Computed values

Q: What does r²SCAN+rVV10 give for Se on Mo's site in free-standing monolayer 2H-MoSe2 (remark: not checked against measurements)?
A: The formation energy when neutral (from solid Se and bcc Mo) is 5.36 eV, the E$_{form}$ of the neutral defect, Mo-rich is 6.39 eV and the E$_{form}$ of the neutral defect, Se-rich is 3.32 eV.

Task: estimate the r²SCAN+rVV10 result for a single Nb-for-W substitution in a freestanding 2H-WS$_{2}$ monolayer strained in plane to ε$_{xx}$ = ε$_{yy}$ = +4% (remark: a lower bound, as the guest's own compounds aren't counted; not checked against measurements).
Answer: neutral defect formation energy (W-rich, Nb from bcc Nb) -1.34 eV and neutral defect formation energy (S-rich, Nb from bcc Nb) -3.73 eV

Task: estimate the HSE06 result for substitutional Nb on the S site in freestanding 2H-MoS$_{2}$ monolayer (remark: a lower bound, as the guest's own compounds aren't counted; not checked against measurements).
Answer: neutral defect formation energy (Mo-rich, Nb from bcc Nb) 2.47 eV and neutral defect formation energy (S-rich, Nb from bcc Nb) 3.93 eV

Task: estimate the r²SCAN+rVV10 result for O substitutional at the Se site of freestanding single-layer 1T-HfSe$_{2}$ (remark: a lower bound, as the guest's own compounds aren't counted; not checked against measurements).
Answer: E$_{form}$ of the neutral defect, Hf-rich, O reference: O$_{2}$ gas -5.07 eV and E$_{form}$ of the neutral defect, Se-rich, O reference: O$_{2}$ gas -2.87 eV

Q: What does HSE06 give for a double Se vacancy on adjacent sites of one atomic plane in an isolated puckered GeSe monolayer (remark: the same atoms are lower as another defect; not checked against measurements)?
A: The charge-neutral formation energy relative to the elemental solid of Se is 3.28 eV, the E$_{form}$ of the neutral defect, Ge-rich is 2.56 eV and the E$_{form}$ of the neutral defect, Se-rich is 3.28 eV.

Task: estimate the rev-vdW-DF2 result for Ge on In's site in free-standing monolayer InSe (remark: a lower bound, as the guest's own compounds aren't counted; not checked against measurements).
Answer: ΔE$_{f}$, neutral charge state, In-rich, Ge supplied by diamond-cubic Ge 1.27 eV and ΔE$_{f}$, neutral charge state, Se-rich, Ge supplied by diamond-cubic Ge 0.38 eV

Q: What does r²SCAN+rVV10 give for F on Se's site in free-standing monolayer GaSe (remark: not checked against measurements)?
A: The formation energy of the neutral defect relative to gas-phase F$_{2}$ and solid Se is -0.89 eV.

Task: estimate the rev-vdW-DF2 result for carbon on the boron site in freestanding monolayer h-BN (remark: not checked against measurements).
Answer: formation energy when neutral (from graphite and α-B) 4.31 eV

Task: estimate the HSE06 result for Ga substitutional at the Sn site of freestanding single-layer 1T-SnSe$_{2}$ (remark: a lower bound, as the guest's own compounds aren't counted; not checked against measurements).
Answer: ΔH$_{f}$(q = 0), Sn-rich, Ga referenced to its elemental solid 0.85 eV and ΔH$_{f}$(q = 0), Se-rich, Ga referenced to its elemental solid -0.37 eV

Task: estimate the rev-vdW-DF2 result for Cl substituting for O in free-standing monolayer SnO (remark: the same atoms are lower as another defect; a lower bound, as the guest's own compounds aren't counted; not checked against measurements).
Answer: E$_{form}$ of the neutral defect, Sn-rich, Cl reference: Cl$_{2}$ gas 0.08 eV and E$_{form}$ of the neutral defect, O-rich, Cl reference: Cl$_{2}$ gas 2.70 eV

Task: estimate the HSE06 result for Ta on Mo's site beside an adatom of H in free-standing monolayer 2H-MoTe2 (remark: the same atoms are lower as another defect; a lower bound, as the guest's own compounds aren't counted; not checked against measurements).
Answer: formation energy of the neutral defect in the Mo-rich limit, with Ta and H chemical potentials taken from bcc Ta and gaseous H$_{2}$ 0.23 eV and formation energy of the neutral defect in the Te-rich limit, with Ta and H chemical potentials taken from bcc Ta and gaseous H$_{2}$ -0.77 eV

Task: estimate the rev-vdW-DF2 result for F substitutional at the S site of freestanding single-layer 1T-ZrS$_{2}$ (remark: depends on the cell's size; not checked against measurements).
Answer: E$_{form}$ (neutral) relative to the isolated F$_{2}$ molecule and α-S -2.36 eV